Q: What does SevenNet-0 (machine-learned potential) give for a neutral missing iridium atom (11-fold site) in rhombohedral Ir3Ta2Mg2 [R-3m] (28-atom cell, from the pure elements)?
A: The formation energy E_f is 2.84 eV.

Q: What does HSE06 give for a neutral native selenium interstitial in monoclinic Ti5NaSe8 [C2/m] (28-atom cell, from the pure elements) (remark: doubtful: it includes the strain energy of another functional's geometry)?
A: The formation energy E_f is 1.10 eV.

Q: What does r2SCAN give for a neutral interstitial carbon atom in monoclinic Cu5Ru [C2/m] (30-atom cell, Ru-rich)?
A: The formation energy E_f is 1.27 eV.

Q: What does PBEsol give for a neutral Pd vacancy (site 2 of 3) in Pd5Au2Ag [Pbam] (32-atom cell, from the pure elements)?
A: The formation energy E_f is 1.32 eV.

Task: estimate the r2SCAN result for a neutral missing palladium atom (next to 8 Pt and 4 Ru) in tetragonal Pd3Pt4Ru [I4/mmm] (32-atom cell, from the pure elements).
Answer: formation energy E_f 0.81 eV

Task: estimate the r2SCAN result for a neutral missing germanium atom (site 2 of 7) in orthorhombic SnGe11 [Pmm2] (24-atom cell, Ge-rich) (remark: doubtful).
Answer: formation energy E_f 2.08 eV

Q: What does PET-MAD-S 1.6 (machine-learned potential) give for a neutral missing carbon atom (site 2 of 5) in trigonal Nb2Si3C5 [P3m1] (40-atom cell, from the pure elements)?
A: The formation energy E_f is 2.30 eV.

Q: What does PBEsol give for a neutral missing silicon atom in trigonal La2Ag2SiSn [P3m1] (24-atom cell, from the pure elements) (remark: doubtful: the cells may differ in a second way, such as a distortion that only some of them made, so their differences needn't come from the stated change)?
A: The formation energy E_f is 2.33 eV.